Pr₂TbTaN₄(201̄) surface (space group No. 15)
functional: DFT (r2SCAN)
remark: on (20−1), N next to Pr, H to N and Pr
r2SCAN NH₃* dissociation barrier: 0.40 eV
transition-state energy E_TS for dissociative adsorption of NH₃ (r²SCAN): -0.32 eV

Al4P2I3Br3 (space group I-4)
functional: PBE0
calculated band gap: 3.84 eV

SrAu₂F₈ (space group No. 126)
functional: r²SCAN+rVV10
net magnetic moment μ: 0.00 μB per atom

WZn₂Ga(111) surface (space group No. 123)
functional: DFT (r2SCAN)
surface energy σ: 0.85 J m-2

ArHgXe₃₄(202̄1) surface (space group No. 187)
functional: r²SCAN+rVV10
surface energy σ: 0.07 J m-2

TaW₂Mo(11̄0) surface (space group No. 1)
functional: DFT (r2SCAN)
surface energy σ: 3.27 J m-2

Nb₆RhIn (space group No. 200)
functional: DFT (r2SCAN)
net magnetic moment μ: 0.00 μB per atom

Cs₃BS₃ (space group No. 167)
functional: r²SCAN0
E_f: -1.24 eV/atom

SbAs7O20 (space group P1)
functional: r²SCAN+rVV10
atomic volume: 12.5 Å³ per atom

CuAlTeS (space group No. 24)
functional: hybrid DFT (HSE06)
E_f: -0.69 eV/atom

ScPdAs (space group No. 216)
functional: DFT (r2SCAN)
E_f: -1.15 eV/atom

MoSi₂N₄ (space group No. 160)
functional: r²SCAN+rVV10
density ρ: 4.80 g/cm^3
E_hull (compound itself excluded from the hull): 28 meV/atom
cohesive energy per atom: 6.11 eV/atom